Crystal  Symmetry  Method  Reflectance (λ = 450 nm) [%]  Reflectance (λ = 550 nm) [%]  Reflectance (λ = 633 nm) [%]  Reflectance (λ = 650 nm) [%]
Ta-Nb-V compound TaNb$_4$V  P-3m1, #164  r2SCAN  54  57  59  61
Y-Al compound YAl$_2$  P6$_3$/mmc, #194  r2SCAN  56  56  56  55
Mo-Rh-Pt compound MoRh$_5$Pt$_2$  Pbam, #55  r2SCAN  75  76  77  77
SrLa2YRu  P4/mmm  r2SCAN  52  49  46  47
Bi1 La8 Si5  I-4, #82  r2SCAN  44  43  43  44
hcp Os  -  r2SCAN  63  49  51  51
La-Mg-Cu-Al compound LaMgCu$_4$Al$_2$  R-3m, #166  r2SCAN  47  52  54  56
Mg-Zn-Ga compound Mg$_2$ZnGa$_8$  P4/mmm, #123  r2SCAN  86  85  85  85